rev-vdW-DF2 predicts that an ordered monolayer of the amine C12H27N (R-NH2 → RNH2*, R = dodecyl) on pristine Ta-terminated θ-TaN (0001) surface (5.38 molecules per square nanometre, with 2 in the computational cell) (remark: not checked against measurements; the uncoated surface has a lower, rebuilt form) has a per-molecule reaction energy ΔEr (from the uncoated surface and gaseous reactant, ΔEr < 0 favorable) of -1.94 eV and an area-normalised energy of reaction between the uncoated substrate and the vapour (negative when exothermic) of -10.4 eV/nm².